First-principles data

Within r2SCAN+U, FeCr2TiO6 in P1, no. 1 is found to have an occupation n_3d per Fe atom of 6.2, an occupied Fe 3d band centre relative to the VBM of -3.49 eV, an occupation n_3d per Cr atom of 4.1, an occupied Cr 3d band centre relative to the VBM of -3.30 eV, an occupation n_3d per Ti atom of 1.9 and an occupied Ti 3d band centre relative to the VBM of -5.09 eV.
Within DFT-r2SCAN, Ag2Ga8Al in C2/m, no. 12 is found to have an occupation n_3p per Al atom of 2.3 and an Al 3p-band center vs. E_F (occupied states) of -4.30 eV.
Zn3(AsO4)2 in P21/c, no. 14 was studied in DFT-r2SCAN, where its occupation n_3d per Zn atom equals 9.9, its occupied Zn 3d band centre relative to the VBM equals -3.99 eV, its occupation n_4s per As atom equals 0.5, its occupied As 4s band centre relative to the VBM equals -8.82 eV, its occupation n_4p per As atom equals 1.2 and its occupied As 4p band centre relative to the VBM equals -4.86 eV.
PuIF in P4/nmm, no. 129 was studied in r2SCAN+rVV10, where its occupation n_2p per F atom equals 5.5 and its F 2p-band center vs. E_F (occupied states) equals -8.20 eV.
Ti4Rh3Zn in P4/mmm was studied in DFT-r2SCAN, where its occupation n_3d per Ti atom equals 2.8, its Ti 3d-band center vs. E_F (occupied states) equals -2.26 eV, its occupation n_4d per Rh atom equals 8.3, its Rh 4d-band center vs. E_F (occupied states) equals -3.43 eV, its occupation n_3d per Zn atom equals 9.9 and its Zn 3d-band center vs. E_F (occupied states) equals -7.32 eV.
KVO2(SO4)·3H2O in P21, no. 4 was studied in DFT-r2SCAN, where its occupation n_3p per S atom equals 1.2, its occupied S 3p band centre relative to the VBM equals -6.00 eV, its occupation n_2p per O atom equals 4.9 and its occupied O 2p band centre relative to the VBM equals -2.66 eV.
Bi2O2Se in C2/c, no. 15 was studied in r2SCAN+rVV10, where its occupation n_4p per Se atom equals 4.7 and its occupied Se 4p band centre relative to the VBM equals -1.52 eV.
Within r2SCAN+rVV10, Cs3Ag3Sb2 in R-3m, no. 166 is found to have an occupation n_5p per Cs atom of 6.0, an occupied Cs 5p band centre relative to the VBM of -9.21 eV, an occupation n_4d per Ag atom of 9.9, an occupied Ag 4d band centre relative to the VBM of -3.81 eV, an occupation n_5s per Sb atom of 1.7 and an occupied Sb 5s band centre relative to the VBM of -8.18 eV.
Within r2SCAN+U, Fe10O9F11 in Pm, no. 6 is found to have an occupation n_3d per Fe atom of 5.7, an occupied Fe 3d band centre relative to the VBM of -6.54 eV, an occupation n_2p per O atom of 5.2, an occupied O 2p band centre relative to the VBM of -3.67 eV, an occupation n_2p per F atom of 5.7 and an occupied F 2p band centre relative to the VBM of -5.69 eV.
Within DFT-r2SCAN, Mg5Ga in Cmmm, no. 65 is found to have an occupation n_4s per Ga atom of 1.7, a Ga 4s-band center vs. E_F (occupied states) of -6.12 eV, an occupation n_4p per Ga atom of 3.6 and a Ga 4p-band center vs. E_F (occupied states) of -2.50 eV.
Co2As2O7 in P1, no. 1 was studied in r2SCAN+U, where its occupation n_3d per Co atom equals 7.2, its occupied Co 3d band centre relative to the VBM equals -2.37 eV, its occupation n_4s per As atom equals 0.5, its occupied As 4s band centre relative to the VBM equals -9.56 eV, its occupation n_4p per As atom equals 1.2 and its occupied As 4p band centre relative to the VBM equals -5.79 eV.
Sc3RuRh2Ge3 in Amm2, no. 38 was studied in DFT-r2SCAN, where its occupation n_3d per Sc atom equals 1.8, its Sc 3d-band center vs. E_F (occupied states) equals -2.16 eV, its occupation n_4d per Ru atom equals 7.5, its Ru 4d-band center vs. E_F (occupied states) equals -2.29 eV, its occupation n_4d per Rh atom equals 8.3 and its Rh 4d-band center vs. E_F (occupied states) equals -2.77 eV.
Within DFT-r2SCAN, HfNb8B12 in Immm, no. 71 is found to have an occupation n_5d per Hf atom of 3.0, a Hf 5d-band center vs. E_F (occupied states) of -4.35 eV, an occupation n_4d per Nb atom of 4.1, a Nb 4d-band center vs. E_F (occupied states) of -3.52 eV, an occupation n_2p per B atom of 2.5 and a B 2p-band center vs. E_F (occupied states) of -5.08 eV.
Ti6CoNi5 in C2/m, no. 12 was studied in DFT-r2SCAN, where its occupation n_3d per Ti atom equals 3.0, its Ti 3d-band center vs. E_F (occupied states) equals -2.14 eV, its occupation n_3d per Co atom equals 7.8, its Co 3d-band center vs. E_F (occupied states) equals -2.50 eV, its occupation n_3d per Ni atom equals 8.8 and its Ni 3d-band center vs. E_F (occupied states) equals -2.50 eV.
Within r2SCAN+U, FeTiO4 in I-4m2, no. 119 is found to have an occupation n_3d per Fe atom of 5.6, a Fe 3d-band center vs. E_F (occupied states) of -6.20 eV, an occupation n_3d per Ti atom of 1.9, a Ti 3d-band center vs. E_F (occupied states) of -3.88 eV, an occupation n_2p per O atom of 4.9 and an O 2p-band center vs. E_F (occupied states) of -3.12 eV.
Within r2SCAN+rVV10, C16H12N2NiO5 in P-1, no. 2 is found to have an occupation n_2p per C atom of 2.6, an occupied C 2p band centre relative to the VBM of -5.47 eV, an occupation n_2p per O atom of 4.8 and an occupied O 2p band centre relative to the VBM of -3.96 eV.